Calculated properties

1. Re₂Al in I4/mmm, no. 139, Re excess of 0.2 at.%: r2SCAN + transition-state theory with r2SCAN vibrations (remark: this method missed its lab check on diffusion in compounds; the path's top is no true saddle, so the barrier is a little low; a lower path may exist) Arrhenius activation energy of the c-axis mass-transport diffusion coefficient of complete formula units (not a tracer coefficient) at 300 °C 6.93 eV, log10 Dc of whole formula units (Dc in cm²/s, net transport along c, not tracer) at 100 °C -91.7, log10 Dc of whole formula units (Dc in cm²/s, net transport along c, not tracer) at 300 °C -59.0, log10 Dc of whole formula units (Dc in cm²/s, net transport along c, not tracer) at 400 °C -50.0, D0 for net transport of whole formula units (not tracer), ∥ c 90 cm²/s, pressure-derived activation volume Va of the formula-unit mass-transport diffusivity (non-tracer), along [001] 0.92 atomic volumes
2. surface decomposition of SiCl₂F₂* to SiCl₂F* + F* on the Si termination of TiSi₂(111) in the C54 phase: harmonic transition-state theory on RPBE//rev-vdW-DF2 (remark: DFT didn't follow the whole path; the reactant is unbound in this method, so this means little) log10(kf/s⁻¹) at 200 °C 1.8, log10(kf/s⁻¹) at 300 °C 3.5, log10(kf/s⁻¹) at 400 °C 4.8
3. gas-phase dissociation CoMe2⁻ → CoMe + CH3⁻: ωB97M-V//ωB97X-D3(BJ) (remark: not checked against measurements) ΔE_diss(0 K) 3.45 eV
4. wurtzite AlN with Lu on 16.7% of the cation sites, (0001) film at -1% biaxial strain, one quasi-random Al40Lu8N48 cell: r2SCAN+rVV10 (remark: not checked against measurements) longitudinal bulk acoustic wave velocity along the c axis, open circuit 8.34 km/s
5. MoOF₄* + Zn* → MoOF₃* + ZnF* on Mo(110): harmonic transition-state theory on r2SCAN+rVV10//rev-vdW-DF2 (remark: the same calculation in rev-vdW-DF2 missed its lab check on barriers; only an estimate, as no saddle converged; further bonds break past the saddle) log10 of the forward reaction rate per site in s⁻¹ at unit coverages and 200 °C 10.8, log10 of the forward reaction rate per site in s⁻¹ at unit coverages and 300 °C 11.4, log10 of the forward reaction rate per site in s⁻¹ at unit coverages and 400 °C 11.8, log10 of the reverse rate constant in s⁻¹ at 300 °C, per site at unit coverages 8.9
6. W in Im3̄m, no. 229, bound vacancy–boron pair, CN(B–W) = 5, incl. E_f(vacancy), ref. rhombohedral α-B: PBEsol on rescaled r2SCAN geometries (remark: not checked against measurements) solution energy without ZPE correction 2.67 eV
7. amorphous InGaZnO4 (cooled at 270 K/ps), O atom (neighbours Ga at 1.96 Å (which has 5 O), In at 2.08 Å (4 O), Zn at 2.24 Å (5 O), In at 2.26 Å (6 O); 3.51 Å from the defect) at an O vacancy (charge +1; the missing O was bonded to 2 In and 1 Ga; nearest metals In at 2.0 Å, In at 2.1 Å, Ga at 2.3 Å, Ga at 3.5 Å and In at 3.8 Å): LAK on r2SCAN geometries (remark: a learned potential made the glass; this form is never the stable one in HSE06) s-like net spin within the atom's PAW radius 0.006 electrons, p component of the local spin magnetization in the PAW sphere 0.088 electrons
8. neutral Li atom interacting with a neutral Ne atom in vacuum, lowest-energy state found, with respect to the isolated atoms: scalar-relativistic ωB97M-V (remark: not checked against measurements) interaction potential at an internuclear distance of 0.05 Å 6307.9 eV, interaction potential at an internuclear distance of 0.07 Å 4060.1 eV, interaction potential at an internuclear distance of 0.1 Å 2458.5 eV, interaction potential at an internuclear distance of 0.125 Å 1746.8 eV, interaction potential at an internuclear distance of 0.15 Å 1291.4 eV, interaction potential at an internuclear distance of 0.2 Å 761.6 eV